According to r²SCAN, monoclinic IrRh$_5$Co$_8$ in #5 (remark: doubtful) has an alloy formation enthalpy from the Imm2 parent compounds Ir$_3$Co$_4$ and Rh$_3$Co$_4$ of 3.770 meV per atom. According to r²SCAN, orthorhombic IrRh$_2$Co$_4$ in #44 (remark: doubtful) has an alloy formation enthalpy from the Imm2 parent compounds Ir$_3$Co$_4$ and Rh$_3$Co$_4$ of 6.748 meV per atom.